1. AlH2(acac)(ads) → AlH2(ads) + acac(ads) on Ir(111), acac: acetylacetonate: r2SCAN+rVV10//rev-vdW-DF2 (remark: the same calculation in rev-vdW-DF2 missed its lab check; a bond is so stretched that an adsorbate may be little more than its pieces; the path may rise further; the barrier may be far too high, as the path may not begin at the reactant's lowest pose; only an estimate, as no saddle converged) ETS − EIS, with the adsorbed reactant as initial state 3.96 eV
2. gaseous C5F10O⁺, doublet, cation of: perfluoro(3-methyl-2-butanone): ωB97X-D3(BJ) minimum C-F bond length 1.299 Å, greatest internuclear distance among the carbon–fluorine bonds 1.336 Å, shortest C–C bond 1.579 Å, maximum C-C bond length 1.767 Å, C–O bond length 1.163 Å
3. amorphous Si3N4 with 4.3 NH2 and 4.3 NH per 100 Å² of surface, bis(ethylcyclopentadienyl)ruthenium adsorbed on a full inhibitor layer of hexafluoroacetylacetone (enol) (bound by Hhfac + NH2* → C5HO2F6* + NH3; 1.7 per nm²), less one molecule per cell,, 1.16 nm² surface unit cell, gas-phase pressure of 10 Pa: transition-state theory on rev-vdW-DF2//r2SCAN+rVV10 (remark: not checked against measurements; one patch of a glass that a learned potential made; the slab has a lower form; with estimated vibrations) log10(θ) at adsorption-desorption equilibrium for the intact molecule, 250 °C, reactions ignored -4.8
4. bare TiN(100) slab, reaction MoOCl4 → MoOCl3* + Cl* at a full inhibitor layer of acetylacetone (enol) (bound by Hacac → C5H7O2* + ½ H2; 3.4 per nm²), less one molecule per cell,, 1.78 nm² surface unit cell, gas-phase pressure of 10 Pa: transition-state theory on optB88-vdW//r2SCAN+rVV10 (remark: not checked against measurements; from a constrained structure, not a true saddle; its electronic state is in doubt; with estimated vibrations) common logarithm of the forward reaction rate coefficient (per second, from the adsorbed state) at 400 °C 12.1, log10 of the rate constant of the reverse reaction in s⁻¹ at 400 °C 12.7, log10 of forward reaction events per site per second at 400 °C, disregarding the reverse reaction 4.1
5. Hf(MeCp)2Me(OMe) adsorbed on hydroxylated monoclinic ZrO2(-111), with 4.5 bridging OH per nm², coverage 0.75 per nm², intact: r2SCAN+rVV10 q_ads (Bader, net) 0.02 e, vacuum level shift upon adsorption -0.42 eV
6. Si(110) with H termination away from the reaction site, reaction Si2H6(g) → Si2H5* + H* (dissociative adsorption) at two top atoms that surface each other across a trough (bare Si and bare Si), surface supercell of 1.25 nm²: r2SCAN+rVV10 R(Si-Si) in the transition-state geometry, new bond 3.11 Å, transition-state interatomic distance of the H–Si bond made in the reaction 2.13 Å, d(Si–H) at the TS (bond cleaved) 1.58 Å, lower-bound estimate of the transition structure's imaginary frequency 426 cm-1
7. N–Si bond cleavage in adsorbed SiN on Mo(321), leaving N* and Si*: harmonic transition-state theory on rev-vdW-DF2 (remark: this method missed its lab check on barriers; the barrier may be too low, as DFT didn't follow the whole path) log10(kf/s⁻¹) at 200 °C 8.9, log10(kf/s⁻¹) at 300 °C 9.6, log10(kf/s⁻¹) at 400 °C 10.1, log10 of the reverse rate constant in s⁻¹ at 300 °C, per site at unit coverages 5.6
8. a-InZnO (In:Zn = 5:1), 12 Zn atoms, no defects, quench #2: r2SCAN with semicore states (remark: such values missed their lab check; a learned potential made the glass) avg. ⁶⁷Zn QCC magnitude (C_Q, all sites) 20.0 MHz, average magnitude of C_Q(⁶⁷Zn) for the 8 Zn atoms bonded to 4 O 20.4 MHz, average magnitude of C_Q(⁶⁷Zn) for the 4 Zn atoms bonded to 5 O 19.1 MHz
9. cleavage of hydrogen from surface-bound SiH3Br, with SiH2Br and H both staying adsorbed, on tetragonal MoSi2(112) terminated by silicon: harmonic transition-state theory on RPBE//rev-vdW-DF2 (remark: the reactant is unbound in this method, so this means little) log10(kf/s⁻¹) at 200 °C 6.5, log10(kf/s⁻¹) at 300 °C 7.3, log10(kf/s⁻¹) at 400 °C 7.9
10. orthorhombic SiTi (Pnma), F interstitial defect: RPBE + defect scattering theory (remark: not checked against measurements; only the initial slope, as a whole at.% may add far less) Δρ0,avg/c in the dilute limit 40.4 μΩ cm per at.%
11. rock-salt phase of MgO, (111) film clamped to the lattice of TiN, space group R-3m, pseudocubic axes a ≤ b ≤ c: DFT-LDA (remark: not checked against measurements; functionals give different space groups) length of lattice vector a 4.168 Å, cell parameter along the b axis 4.168 Å, c 4.168 Å, volume per formula unit 18.10 Å3, maximum deviation of the cell angles from 90° 0.2 °
12. hexafluoroacetylacetone (enol) adsorbed on bare rutile TiO2(110), non-dissociative adsorption, θ = 0.87 nm⁻²: ωB97M-V//r2SCAN+rVV10 (remark: not checked against measurements; depends on the slab's thickness; at best metastable, as a reacted form is lower in r2SCAN+rVV10) adsorption energy E_ads (negative = exothermic) -1.98 eV